First-principles data

D022 NbPd3 (I4/mmm), on the lattice of NbAl3 by GGA-PBE => basal-plane ρλ 9.267 10⁻¹⁶ Ω m²
cubic Nb<sub>4</sub>C<sub>3</sub>N (Pm-3m) by PET-OMat-S (machine-learned potential) => G<sub>Hill</sub> 149.4 GPa, VRH-averaged elastic modulus E 382.2 GPa, single-crystal elastic constant C11 591.5 GPa, single-crystal elastic constant C12 136.6 GPa, single-crystal elastic constant C44 112.1 GPa